Computed values

compound  symmetry  functional  result
Ta2CoB2  Immm  r2SCAN  number of electrons in occupied 5d states per Ta atom 3.9; centroid of the occupied Ta 5d PDOS (EF = 0) -3.06 eV; number of electrons in occupied 3d states per Co atom 7.7; centroid of the occupied Co 3d PDOS (EF = 0) -2.33 eV; number of electrons in occupied 2p states per B atom 2.6; centroid of the occupied B 2p PDOS (EF = 0) -4.11 eV
NaLi2PdCl6  #1  r2SCAN  number of electrons in occupied 4d states per Pd atom 8.4; normalized first moment of the occupied Pd 4d projected density of states about the VBM -3.23 eV; number of electrons in occupied 3p states per Cl atom 5.5; normalized first moment of the occupied Cl 3p projected density of states about the VBM -2.43 eV
BaLaAuTe3  Pnma  r2SCAN+rVV10  number of electrons in occupied 5p states per Ba atom 6.0; normalized first moment of the occupied Ba 5p projected density of states about the VBM -13.52 eV; number of electrons in occupied 5d states per La atom 2.0; number of electrons in occupied 4f states per La atom 0.2; normalized first moment of the occupied La 4f projected density of states about the VBM -1.27 eV; number of electrons in occupied 5d states per Au atom 9.8
Ni3PaO6  R3  r2SCAN+U  number of electrons in occupied 2p states per O atom 4.9; normalized first moment of the occupied O 2p projected density of states about the VBM -3.09 eV
C3H18N9O8Ta  #7  r2SCAN+rVV10  number of electrons in occupied 5d states per Ta atom 2.2; normalized first moment of the occupied Ta 5d projected density of states about the VBM -3.64 eV; number of electrons in occupied 2p states per C atom 1.8; normalized first moment of the occupied C 2p projected density of states about the VBM -6.75 eV; number of electrons in occupied 2p states per O atom 4.4; normalized first moment of the occupied O 2p projected density of states about the VBM -3.27 eV
NaBaAs  #189  r2SCAN+rVV10  number of electrons in occupied 5p states per Ba atom 6.0; normalized first moment of the occupied Ba 5p projected density of states about the VBM -13.28 eV; number of electrons in occupied 4s states per As atom 1.8; normalized first moment of the occupied As 4s projected density of states about the VBM -9.07 eV; number of electrons in occupied 4p states per As atom 4.9; normalized first moment of the occupied As 4p projected density of states about the VBM -1.07 eV
MgGaF5  #20  r2SCAN  number of electrons in occupied 4s states per Ga atom 0.4; normalized first moment of the occupied Ga 4s projected density of states about the VBM -5.06 eV; number of electrons in occupied 4p states per Ga atom 0.6; normalized first moment of the occupied Ga 4p projected density of states about the VBM -3.02 eV; number of electrons in occupied 2p states per F atom 5.7; normalized first moment of the occupied F 2p projected density of states about the VBM -1.57 eV
ScNi5  #191  r2SCAN  number of electrons in occupied 3d states per Sc atom 1.8; centroid of the occupied Sc 3d PDOS (EF = 0) -2.50 eV; number of electrons in occupied 3d states per Ni atom 8.8; centroid of the occupied Ni 3d PDOS (EF = 0) -2.09 eV